DFT results

SevenNet-l3i5 (machine-learned potential) run on GeSi3O8 [#71] finished: formation enthalpy = -2.35 eV per atom
r2SCAN run on Heusler MgNi2In, +1.5% (001) biaxial strain, out-of-plane dimension fixed finished: N(EF) = 0.611 states/eV per atom, mean magnitude of the group velocity on the Fermi surface = 5.829 10⁵ m/s
PBEsol run on Ni2TiAl [Fm-3m] finished: V/N = 12.4 Å3/atom
PBEsol run on zinc-blende BeTe finished: V/N = 22.1 Å3/atom
PBEsol run on smithsonite (ZnCO3) finished: frequency of the lowest Γ-point optical mode (negative values denote imaginary frequencies) = 150.8 cm-1, orientationally averaged electronic relative permittivity εr,∞ = 3.486, orientationally averaged refractive index in the long-wavelength limit = 1.867, birefringence (ne − no) = -0.255; vs lab value: refractive index 1.7, size of the birefringence 0.23 (smithsonite, at 589 nm)
PBE run on Ti2MoFe [#10], [001] axis strained by +2%, remaining dimensions unchanged finished: mean density of states in a window of roughly ±0.2 eV centred on EF = 1.153 states/eV per atom, mean magnitude of the group velocity on the Fermi surface = 3.053 10⁵ m/s, spin polarization ratio near the Fermi energy = -1.78 %, highest spin moment of any atom = 1.143 μ_B, E(ε) − E(0) = 3.545 meV/atom, uniaxial stress (tension positive) = 3.874 GPa
PBE run on InGaAlSb3 [#156] finished: formation enthalpy = -0.13 eV per atom
LDA run on RuRhCo2 [#156], +1.5% biaxial strain parallel to (0001) finished: magnetic moment = 0.68 μB/atom
LDA run on Pb2SSe [#123] (remark: doubtful: it includes the strain energy of another functional's geometry) finished: energy per atom referenced to the Pmmm structure = 2.16 meV/atom
PBE run on CdZnO2 [R3m], +1% biaxial strain in the (11-20) plane finished: frequency of the lowest Γ-point optical mode (negative values denote imaginary frequencies) = 61.69 cm-1
r2SCAN run on Al3As2Sb [P3m1], -4.5% biaxial strain in the (11-20) plane, other dimensions held finished: calculated minimum direct band gap = 1.206 eV
PBE run on IrPd3Si4 [Pm], +3% uniaxial strain along [001] finished: lattice parameter a = 5.596 Å, lattice constant b = 3.385 Å, length of lattice vector c = 6.333 Å, crystallographic density Dx = 8.633 g/cc, nearest-neighbor distance averaged over all atoms = 2.443 Å, shortest center-to-vertex distance in the Pd coordination polyhedron = 2.426 Å
r2SCAN run on M'-LuTaO4 [#13], [010] axis strained by +1.5%, remaining dimensions unchanged finished: average electron effective mass = 2.06 m₀
PBE run on LaTiO2S [P4/mmm], at 8 GPa finished: volume change = -5.373 %
r2SCAN+rVV10 run on WReTe4 [#187], under an applied pressure of 6 GPa finished: V/N = 23.3 Å3/atom
PBE run on SnSb2Te4, nanosheet finished: calculated minimum direct band gap = 0.827 eV